Task: estimate the DFT-PBEsol result for Sn3Al3Zn6Zr4 (space group Fmmm) (remark: doubtful).
Answer: mixing energy relative to Zr2Zn3Al3 and Zr2Zn3Sn3 in the Pmmm structure -30.14 meV per atom